DFT results

At the HSE06 level, BiIr2Hf2As (P-4m2, No. 115) shows a calculated E_g^dir of 0.12 eV.
At the HSE06 level, GaSe (P-3m1, No. 164) shows a calculated E_g^dir of 1.64 eV. In the lab, GaSe (ε, P-6m2) shows a smallest direct gap of 2.03 eV (single crystal, 300 K, from excitonic lineshape fit to absorption edge, E perpendicular to c, optical absorption).
According to PBE, In4YbNa (P-6m2, No. 187) has a heat of formation of -0.27 eV atom⁻¹.
At the PBE, from the optical spectrum level, ZrCl3 (P63/mcm) (wavelength: 633, thickness: 10) shows a ħω_p (Drude) of 2.35 eV.
According to r²SCAN, CuPd2LiH (P4/mmm, No. 123) has a heat of formation of -0.28 eV atom⁻¹.
According to HSE06+D3, SnPbI4 (P2_1/m, No. 11) has a heat of formation of -0.56 eV atom⁻¹.
According to r2SCAN+rVV10, Ba3Br4Cl4 (C2/m) has a heat of formation of -2.30 eV atom⁻¹.
At the PET-OMat, harmonic, on a structure that the potential relaxed and DFT didn't level, CdHgPtCs2 (Immm, No. 71) shows a MLIP-predicted lowest ω_opt(Γ) (< 0 if imaginary) of 8 1/cm, a highest Γ-point phonon frequency without LO-TO splitting (machine-learning potential) of 162 1/cm, a lowest phonon frequency at cell-doubling wavevectors from a machine-learning potential (negative if imaginary) of -18 1/cm, an imaginary soft-mode frequency from an ML potential (most negative value, 0 if none) of -18 1/cm and a highest phonon wavenumber calculated with a machine-learning force field of 162 1/cm.
At the r²SCAN level, PbPdRhY (F-43m, No. 216) shows a magnetic moment per atom of 0.00 μ_B/atom.
At the r2SCAN, of the electrons alone level, LaCs3I4Br2 (P4_2/m, No. 84) shows a Δn of 0.020 and a refractive index n of 1.791.
According to r2SCAN+rVV10, Nb2Cs3Br9 (P6_3/mmc, No. 194) has a cell volume per atom of 33.1 Å³/atom.
At the r2SCAN+rVV10 level, NaLiTe (P-6m2) shows a magnetic moment per atom of 0.00 μ_B/atom.
According to r²SCAN, Pb3As2O8 (R-3m, No. 166) has an electronic dielectric constant of 4.79.
At the PBEsol level, LiSi (P4/mmm) shows a ρ(300 K) for 8 nm × 8 nm wire of 9.0 micro-ohm cm.
At the r²SCAN level, BiSrRbO3 (P-3, No. 147) shows a crystallographic density D_x of 5.74 g cm⁻³, an energy relative to competing phases of 30 meV/atom and an atomization energy per atom of 4.19 eV atom⁻¹.
At the r²SCAN level, Sr2PbO6S (Cmc2_1, No. 36) shows a cell volume per atom of 16.9 Å³/atom.